{"formula": "Ir2YO6", "sg": "P-31m", "xc": "HISS", "largest local magnetic moment (spin contribution) [Bohr magnetons]": 0.834}
{"formula": "Sr2CoCuP2", "sg": "P-6m2", "xc": "r²SCAN", "remark": "doubtful", "largest local magnetic moment (spin contribution) [Bohr magnetons]": 1.313}
{"formula": "Ba3IrO6", "sg": "C2/m", "case": "(010) surface, 6.0 Å film", "xc": "r²SCAN", "remark": "not the ground state", "largest local magnetic moment (spin contribution) [Bohr magnetons]": 1.234}
{"formula": "Sr4FeSbO8", "sg": "Cmmm", "xc": "SCAN+rVV10", "remark": "not the ground state", "largest local magnetic moment (spin contribution) [Bohr magnetons]": 4.108}
{"formula": "GdGaO3", "sg": "C2/m", "xc": "GGA-PBEsol", "largest local magnetic moment (spin contribution) [Bohr magnetons]": 6.774}
{"formula": "LiFeAl2O6", "sg": "C2/m", "case": "(010) surface, 12.6 Å film", "xc": "HSE06", "remark": "not the ground state", "largest local magnetic moment (spin contribution) [Bohr magnetons]": 2.845}
{"formula": "β-YF3-type gadolinium trifluoride", "xc": "HSE06", "largest local magnetic moment (spin contribution) [Bohr magnetons]": 6.845}
{"formula": "CaBi2ZrO6", "sg": "R3", "case": "neutral Zr-on-Bi antisite (site 2 of 2), 30-atom supercell", "xc": "mBEEF", "remark": "doubtful: differences from other cells or methods may come from unequal k-meshes, smearings or other settings", "largest local magnetic moment (spin contribution) [Bohr magnetons]": 0.408}